Formula	Symmetry	System	Theory	Result
LaPd4Ga8	I4/mmm	-	r2SCAN	states at the Fermi level per eV per atom of its element (La 5d) 0.59; states at the Fermi level per eV per atom of its element (La 4f) 0.077; states at the Fermi level per eV per atom of its element (Pd 4d) 0.25; states at the Fermi level per eV per atom of its element (Ga 4s) 0.064; states at the Fermi level per eV per atom of its element (Ga 4p) 0.20
intermetallic Mg4Pd2In3	C2/m	-	r2SCAN	mean Bader basin volume (Mg) 7.1 Å³; mean Bader basin volume (Pd) 30.2 Å³; mean Bader basin volume (In) 30.8 Å³
intermetallic MnNiIr2	P4/mmm	-	r2SCAN	unscreened plasma energy of free electrons 6.16 eV; least unscreened plasma energy over polarisations 5.60 eV; plasmonic quality −ε1/ε2 at 633 nm 0.22; sunlight absorbed by an opaque piece 30 %; daylight through a 10 nm film 11 %; width of hyperbolic range 0.00 eV
strontium iridium platinum antimonide (Sr2Ir3PtSb4)	P-4m2	Ir-193 Moessbauer spectrometry	r2SCAN	mean isomer shift against Ir metal -0.31 mm/s
intermetallic ScPd2Al2	C2/m	-	r2SCAN	mean Bader basin volume (Sc) 11.1 Å³; mean Bader basin volume (Pd) 25.7 Å³; mean Bader basin volume (Al) 10.7 Å³
K3LiNp2Te6	C2/m	-	HSE06	calculated least direct gap 1.67 eV
Bi2Se2IBr	P3m1	-	r2SCAN+rVV10 shifted to the HSE06 gap	refractive index at long wavelengths 3.02; electronic permittivity 9.13; refractive index at 589 nm 3.51; birefringence at long wavelengths 0.201; birefringence at 589 nm 0.386; onset of direct absorption at 1 per μm 1.84 eV
intermetallic Ba2CuGa7	P-4m2	-	r2SCAN	nearest neighbours (Cu–Ga) 2.59 Å; nearest neighbours (Ga–Ga) 2.59 Å; nearest neighbours (Ba–Ga) 3.42 Å
BaSrSiS4	P21/m	-	r2SCAN + SOC	valence spin splitting 0.00 meV; valence spin splitting coefficient α 0.00 eV Å; conduction spin splitting 0.00 meV; conduction spin splitting coefficient α 0.00 eV Å
intermetallic Rh2ZnGa	P4/mmm	-	r2SCAN	elastic constant (C11) 314 GPa; elastic constant (C12) 156 GPa; elastic constant (C13) 154 GPa; elastic constant (C33) 304 GPa; elastic constant (C44) 108 GPa; elastic constant (C66) 108 GPa
cobalt palladium telluride (CoPd3Te8)	C2/m	-	r2SCAN+rVV10	width of hyperbolic range 0.00 eV; mean interband ε2 from 800 to 2500 nm 49
intermetallic Y5Cu2Ag	I4/mcm	-	r2SCAN	net moment 0.10 μB/atom
AgBi(SeO4)2	I-4	-	r2SCAN	energy above hull 0.0 meV/atom; cohesive energy 3.54 eV/atom; density 6.50 g/cm³; formation energy with spin-orbit coupling -0.746 eV/atom
Cs2PaI2Cl4	I4/mmm	-	r2SCAN+rVV10 shifted to the HSE06 gap	refractive index at 589 nm (across c) 1.75; refractive index at 589 nm (along c) 1.81
Na2ReF7	C2/c	-	r2SCAN	Neel temperature 5.8 K; mean field temperature 12 K; Curie Weiss temperature -13 K; magnon bandwidth 3.3 meV; fastest magnon speed 2.0 km/s; slowest magnon speed 0.53 km/s
KBr2F8	C2/m	-	r2SCAN+rVV10 shifted to the HSE06 gap	refractive index at long wavelengths 2.19; electronic permittivity 4.82; refractive index at 589 nm 2.28; birefringence at long wavelengths 0.974; birefringence at 589 nm 0.992; onset of direct absorption at 1 per μm 1.35 eV
Ce8MnS17	C2/m	-	r2SCAN	nearest neighbours (Mn–S) 2.33 Å; nearest neighbours (Ce–S) 2.77 Å
strontium cobalt rhodium arsenide (SrCoRhAs2)	I-4m2	-	r2SCAN	states at the Fermi level 0.43 per eV per atom
VO(SO4)·6H2O	P-1	-	r2SCAN+U+rVV10 shifted to the HSE06 gap	onset of direct absorption at 1 per μm 5.90 eV; calculated onset above band gap 1.40 eV; onset of direct absorption at 10 per μm 6.69 eV; direct absorption at 589 nm 0.00 per μm; efficiency of an ideal solar cell 0.5 μm thick by direct absorption 0.0 %
intermetallic V2CoPt6	Fmmm	-	r2SCAN	states at Fermi level with spin-orbit coupling 0.68 per eV per atom; cohesive energy with spin-orbit coupling 5.43 eV/atom
TaO (tantalum(II) oxide)	Pm-3m	-	r2SCAN	plasma frequency 5.32 eV; rms Fermi velocity 7.12 ×10⁵ m/s; resistivity times mean free path 12.8 ×10⁻¹⁶ Ω m²
Rb2PdBr3Cl	Amm2	-	r2SCAN+rVV10	field gradient Vzz (Rb) 1.51 ×10²¹ V/m²; field gradient's asymmetry (Rb) 0.73; quadrupole coupling size (Rb) 4.87 MHz; highest NQR line (Rb) 2.64 MHz; field gradient Vzz (Cl) 16.5 ×10²¹ V/m²; field gradient's asymmetry (Cl) 0.19
yttrium silver carbide (Y2AgC)	R-3m	-	r2SCAN	nearest neighbours (Y–C) 2.50 Å; nearest neighbours (Y–Ag) 3.14 Å
C4H11ClSi	Pna2_1	-	r2SCAN+rVV10	gap slope with pressure 62.3 meV/GPa; calculated gap slope with log volume -0.51 eV; calculated least direct gap slope with log volume -0.35 eV; hydrostatic bulk modulus 8.2 GPa